* ordered PtSi0.25Ge0.75 [I4mm, no. 107]: GGA-PBE density of states within about 0.2 eV of the Fermi level 0.169 states/eV per atom
* B2 RuTi, +3% uniaxial strain along [001], other dimensions held: DFT-LDA density of states within about 0.2 eV of the Fermi level 0.274 states/eV per atom, mean Fermi velocity 6.486 10⁵ m/s, energy relative to the unstrained cell 16.18 meV/atom, uniaxial stress, positive in tension 12.19 GPa
* AuSbSn8 [C222, no. 21], +1.5% biaxial strain in the (010) plane: vdW-DF-cx density of states within about 0.2 eV of the Fermi level 0.473 states/eV per atom
* ordered W0.5Mo0.5N [P3m1, no. 156], -0.8% biaxial strain in the (0001) plane: DFT-LDA density of states within about 0.2 eV of the Fermi level 0.356 states/eV per atom
* CaKNbO6W [F-43m, no. 216], at 7.5 GPa: GGA-PBEsol density of states within about 0.2 eV of the Fermi level 0.224 states/eV per atom
* N2TaV [Imm2, no. 44], on the lattice of TaNbN2: r²SCAN density of states within about 0.2 eV of the Fermi level 0.072 states/eV per atom
* ZrTiSi4 [F222], +0.8% biaxial strain in the (010) plane: GGA-PBEsol density of states within about 0.2 eV of the Fermi level 0.355 states/eV per atom, energy relative to the unstrained cell 2.249 meV/atom, mean in-plane stress, positive in tension 3.289 GPa
* CGeSi2 [P-4m2, no. 115], -2% biaxial strain in the (001) plane: r²SCAN density of states within about 0.2 eV of the Fermi level 0.177 states/eV per atom, energy relative to the unstrained cell 7.447 meV/atom, mean in-plane stress, positive in tension -3.810 GPa